When a gallium-on-zirconium substitution in monoclinic zirconium oxide (defects of charge -1 at 1×10²⁰ cm⁻³, 300 K, single-mode relaxation time approximation, no scattering by free electrons or holes) is calculated with r2SCAN + T-matrix and Boltzmann transport (remark: this method missed its lab check on dopants that give free carriers; the defect's scattering is probably a little low; the host's anharmonic force constants fit less well than usual), the phonon frequency (below which 50% of the heat is carried) is 2.7 THz and the phonon mean free path (below which 50% of the heat is carried) is 23 nm.
We ran HSE06 (partly with r2SCAN force constants) + T-matrix and Boltzmann transport on Hf on Si's site in β-Si3N4 (space group P63/m) (neutral, 1e20 defects/cm³, 300 K, relaxation-time approximation) (remark: the same calculation in r2SCAN missed its lab check; this method makes the pure crystal's conductivity far too high) and found that its phonon frequency (below which 50% of the heat is carried) is 5.9 THz and its phonon mean free path (below which 50% of the heat is carried) is 36 nm.
When oxygen vacancies in α-aluminium oxide (defects of charge +2 at 1×10²⁰ cm⁻³, 300 K, single-mode relaxation time approximation, no scattering by free electrons or holes) is calculated with PBEsol (partly with r2SCAN force constants) + T-matrix and Boltzmann transport (remark: the same calculation in r2SCAN missed its lab check on dopants that give free carriers; the defect's scattering is probably a little low; a lower structure may have been missed; this charge state may not be the stable one), the phonon frequency (below which 50% of the heat is carried) is 4.3 THz and the phonon mean free path (below which 50% of the heat is carried) is 54 nm.
We ran r2SCAN + T-matrix and Boltzmann transport on the copper interstitial in indium(III) phosphide (defects of charge +1 at 1×10²⁰ cm⁻³, 300 K, single-mode relaxation time approximation, no scattering by free electrons or holes) (remark: this method missed its lab check on dopants that give free carriers; the defect's scattering is probably a little low; rough, as an atom is too loosely held to be harmonic) and found that its phonon frequency (below which 50% of the heat is carried) is 1.1 THz and its phonon mean free path (below which 50% of the heat is carried) is 340 nm.
When a selenium-on-carbon substitution in zincblende silicon carbide (defects of charge +2 at 1×10²⁰ cm⁻³, 300 K, single-mode relaxation time approximation, no scattering by free electrons or holes) is calculated with r2SCAN + T-matrix and Boltzmann transport (remark: this method missed its lab check on dopants that give free carriers; the defect's scattering is probably a little low; may not be converged in the phonon mesh), the phonon frequency (below which 50% of the heat is carried) is 2.0 THz and the phonon mean free path (below which 50% of the heat is carried) is 2600 nm.
When a rhenium substitutional in cubic carbon (space group Fd$\bar{3}$m, #227) (defects of charge -1 at 1×10²⁰ cm⁻³, 300 K, single-mode relaxation time approximation, no scattering by free electrons or holes) is calculated with PBEsol (partly with r2SCAN force constants) + T-matrix and Boltzmann transport (remark: the same calculation in r2SCAN missed its lab check on dopants that give free carriers; from a small supercell, whose images affect the defect strongly), the phonon frequency (below which 50% of the heat is carried) is 13 THz and the phonon mean free path (below which 50% of the heat is carried) is 140 nm.
When Ge on Ga's site in β-Ga2O3 (space group C2/m) (tetrahedral Ga site, charge +1, no free-carrier scattering, 1e20 defects/cm³, 300 K, relaxation-time approximation) is calculated with r2SCAN + T-matrix and Boltzmann transport (remark: this method missed its lab check on dopants that give free carriers; the defect's scattering is probably a little low), the phonon frequency (below which 50% of the heat is carried) is 2.3 THz and the phonon mean free path (below which 50% of the heat is carried) is 83 nm.
When indium vacancies in rhombohedral indium gallium zinc oxide (space group R3m, #160) (ordered structure, -3 charge state, defect concentration 1×10²⁰ cm⁻³, 300 K, RTA, electron-phonon scattering neglected) is calculated with HSE06 (partly with r2SCAN force constants) + T-matrix and Boltzmann transport (remark: the same calculation in r2SCAN missed its lab check on dopants that give free carriers; the defect's scattering is probably a little low; the real, disordered material conducts heat much less well; a lower structure may have been missed; this charge state may not be the stable one), the phonon frequency (below which 50% of the heat is carried) is 1.3 THz and the phonon mean free path (below which 50% of the heat is carried) is 200 nm.
We ran HSE06 (partly with r2SCAN force constants) + T-matrix and Boltzmann transport on a nitrogen-on-oxygen substitution in tetragonal rutile stannic oxide (defects of charge -1 at 1×10²⁰ cm⁻³, 300 K, single-mode relaxation time approximation, no scattering by free electrons or holes) (remark: the same calculation in r2SCAN missed its lab check on dopants that give free carriers; the defect's scattering is probably a little low) and found that its phonon frequency (below which 50% of the heat is carried) is 3.0 THz and its phonon mean free path (below which 50% of the heat is carried) is 86 nm.
When a bismuth-on-magnesium substitution in magnesia (defects of charge +1 at 1×10²⁰ cm⁻³, 300 K, single-mode relaxation time approximation, no scattering by free electrons or holes) is calculated with HSE06 (partly with r2SCAN force constants) + T-matrix and Boltzmann transport (remark: the same calculation in r2SCAN missed its lab check on dopants that give free carriers; the defect's scattering is probably a little low), the phonon frequency (below which 50% of the heat is carried) is 6.6 THz and the phonon mean free path (below which 50% of the heat is carried) is 18 nm.
We ran PBEsol (partly with r2SCAN force constants) + T-matrix and Boltzmann transport on a tin-on-phosphorus substitution in zincblende boron phosphide (defects of charge -1 at 1×10²⁰ cm⁻³, 300 K, single-mode relaxation time approximation, no scattering by free electrons or holes) (remark: the same calculation in r2SCAN missed its lab check on dopants that give free carriers) and found that its phonon frequency (below which 50% of the heat is carried) is 5.6 THz and its phonon mean free path (below which 50% of the heat is carried) is 110 nm.
We ran PBEsol (partly with r2SCAN force constants) + T-matrix and Boltzmann transport on the molybdenum interstitial in silicon (1e20 neutral defects per cm³ at 300 K, in the relaxation time approximation) (remark: the same calculation in r2SCAN missed its lab check; from a small supercell, whose images affect the defect strongly) and found that its phonon frequency (below which 50% of the heat is carried) is 1.3 THz and its phonon mean free path (below which 50% of the heat is carried) is 1400 nm.
We ran PBEsol (partly with r2SCAN force constants) + T-matrix and Boltzmann transport on Y on Al's site in zinc-blende AlP (space group F-43m) (neutral, 1e20 defects/cm³, 300 K, relaxation-time approximation) (remark: the same calculation in r2SCAN missed its lab check; from a small supercell, whose images affect the defect strongly) and found that its phonon frequency (below which 50% of the heat is carried) is 3.5 THz and its phonon mean free path (below which 50% of the heat is carried) is 78 nm.
We ran r2SCAN + T-matrix and Boltzmann transport on a niobium-on-gallium substitution in gallium(III) nitride (defects of charge +2 at 1×10²⁰ cm⁻³, 300 K, single-mode relaxation time approximation, no scattering by free electrons or holes) (remark: this method missed its lab check on dopants that give free carriers; the defect's scattering is probably a little low) and found that its phonon frequency (below which 50% of the heat is carried) is 2.5 THz and its phonon mean free path (below which 50% of the heat is carried) is 640 nm.
We ran HSE06 (partly with r2SCAN force constants) + T-matrix and Boltzmann transport on a carbon-on-indium substitution in bixbyite indium sesquioxide (space group Ia$\bar{3}$, #206) (C2-symmetric In site, charge +1, C relaxed off the site, like an interstitial beside a vacancy, no free-carrier scattering, 1e20 defects/cm³, 300 K, relaxation-time approximation) (remark: the same calculation in r2SCAN missed its lab check on dopants that give free carriers; the defect's scattering is probably a little low; rough, as an atom is too loosely held to be harmonic) and found that its phonon frequency (below which 50% of the heat is carried) is 1.2 THz and its phonon mean free path (below which 50% of the heat is carried) is 170 nm.
We ran r2SCAN + T-matrix and Boltzmann transport on C on Si's site in zinc-blende GeSi (space group F-43m) (ordered model, neutral, 1e20 defects/cm³, 300 K, relaxation-time approximation) (remark: this method missed its lab check; the real, disordered material conducts heat much less well) and found that its phonon frequency (below which 50% of the heat is carried) is 1.8 THz and its phonon mean free path (below which 50% of the heat is carried) is 1000 nm.
We ran HSE06 (partly with r2SCAN force constants) + T-matrix and Boltzmann transport on the fluorine interstitial in zinc(II) oxide (defects of charge -1 at 1×10²⁰ cm⁻³, 300 K, single-mode relaxation time approximation, no scattering by free electrons or holes) (remark: the same calculation in r2SCAN missed its lab check on dopants that give free carriers; the defect's scattering is probably a little low) and found that its phonon frequency (below which 50% of the heat is carried) is 1.9 THz and its phonon mean free path (below which 50% of the heat is carried) is 170 nm.
We ran HSE06 (partly with r2SCAN force constants) + T-matrix and Boltzmann transport on a phosphorus-on-gallium substitution in gallium(III) arsenide (charge state +1, 1 unpaired electron, free-carrier scattering neglected, defect concentration 1 × 10²⁰ cm⁻³, T = 300 K, RTA) (remark: the same calculation in r2SCAN missed its lab check on dopants that give free carriers; the defect's scattering is probably a little low; leaves out scattering by the defect's spin or reorientation; from a small supercell, whose images affect the defect strongly) and found that its phonon frequency (below which 50% of the heat is carried) is 2.4 THz and its phonon mean free path (below which 50% of the heat is carried) is 57 nm.
When the zinc interstitial in cubic boron nitride (space group F$\bar{4}$3m, #216) (defects of charge +2 at 1×10²⁰ cm⁻³, 300 K, single-mode relaxation time approximation, no scattering by free electrons or holes) is calculated with r2SCAN + T-matrix and Boltzmann transport (remark: this method missed its lab check on dopants that give free carriers; the defect's scattering is probably a little low), the phonon frequency (below which 50% of the heat is carried) is 9.1 THz and the phonon mean free path (below which 50% of the heat is carried) is 100 nm.
When an indium-on-boron substitution in cubic boron arsenide (1e20 neutral defects per cm³ at 300 K, in the relaxation time approximation) is calculated with PBEsol (partly with r2SCAN force constants) + T-matrix and Boltzmann transport (remark: the same calculation in r2SCAN missed its lab check; from a small supercell, whose images affect the defect strongly), the phonon frequency (below which 50% of the heat is carried) is 4.0 THz and the phonon mean free path (below which 50% of the heat is carried) is 190 nm.
We ran r2SCAN + T-matrix and Boltzmann transport on an iron-on-aluminum substitution in aluminum nitride (defect conc. 1E20/cm³, zero charge, 5 unpaired e⁻, temp. 300 K, relaxation-time approx.) (remark: this method missed its lab check; leaves out scattering by the defect's spin or reorientation) and found that its phonon frequency (below which 50% of the heat is carried) is 3.5 THz and its phonon mean free path (below which 50% of the heat is carried) is 520 nm.
When an oxygen-on-antimony substitution in aluminum antimonide (charge state -1, off-center O, free-carrier scattering neglected, defect concentration 1×10²⁰ cm⁻³, 300 K, RTA) is calculated with r2SCAN + T-matrix and Boltzmann transport (remark: this method missed its lab check on dopants that give free carriers; the defect's scattering is probably a little low), the phonon frequency (below which 50% of the heat is carried) is 1.5 THz and the phonon mean free path (below which 50% of the heat is carried) is 32 nm.